Simulation summary

hexagonal VHfN<sub>2</sub> in P-6m2, No. 187, biaxial ε<sub>∥</sub> = +1.2%, (0001) plane by LDA -> electronic density of states near the Fermi level (within about 0.2 eV) 0.485 states/eV per atom, average band velocity magnitude at E<sub>F</sub> 3.275 10⁵ m/s, total energy per atom referenced to zero strain 5.463 meV atom⁻¹, average in-plane normal stress (+ tensile, − compressive) 7.116 GPa
ZrSnTe4 in P-3m1, -0.5% biaxial strain in the (0001) plane by r²SCAN+D3(BJ) -> cell length a 4.031 Å, c lattice constant 13.51 Å, ρ 6.290 g cm⁻³, mean nearest-neighbor separation 2.919 Å, smallest first-neighbour distance of tin 2.926 Å, distance from Sn to its farthest first-shell neighbor 2.926 Å
rutile ZnF2 in P42/mnm, -1.5% uniaxial strain along [001] by LDA -> hole effective mass (harmonic mean over directions) 2.615 m_e, total energy per atom referenced to zero strain 0.986 meV atom⁻¹, uniaxial normal stress (compression negative) -1.913 GPa
cubic perovskite CsCaF3 in Pm-3m by PBEsol (remark: without LO-TO splitting) -> highest phonon wavenumber at q = 0 (without LO–TO splitting) 368 cm^-1
cubic OsMnVHf in F-43m, No. 216 by SevenNet-0 (machine-learned potential) -> lowest ω<sub>opt</sub>(Γ) (< 0 if imaginary) 101.5 cm^-1
tetragonal InBN<sub>2</sub> in P-4m2, No. 115, [110] axis strained by +1.5%, remaining dimensions unchanged by PBE -> total energy per atom referenced to zero strain 2.061 meV atom⁻¹, uniaxial normal stress (compression negative) 4.372 GPa
ScAuC2 in P4/nmm by PBE -> electronic density of states near the Fermi level (within about 0.2 eV) 0.341 states/eV per atom
tetragonal SnGeO<sub>2</sub> in P4/nmm, No. 129 by MACE-MPA-0 (machine-learned potential) (remark: doubtful: it includes the strain energy of another functional's geometry) -> formation energy from the elements -1.2 eV per atom
AuScAg2 in Fm-3m by PET-MAD-S 1.6 (machine-learned potential) -> formation energy from the elements -0.3 eV per atom
trigonal Pb<sub>7</sub>Sn<sub>5</sub>Si<sub>4</sub> in P3m1, No. 156 by SCAN (remark: doubtful: it includes the strain energy of another functional's geometry) -> formation energy from the elements 0.3 eV per atom
tetragonal Pb<sub>3</sub>GeSe<sub>4</sub> in P4/mmm, No. 123 by r²SCAN -> average volume per atom 28 Å^3/atom
ilmenite nickel(II) titanate, -1.2% strain applied along the [1-100] axis by PBE+U -> maximum site-projected spin moment 1.742 μ_B; vs lab value: unstrained NiTiO3 (trigonal, R-3): ordered moment = 2.2 μB (for Ni, 4.2 K)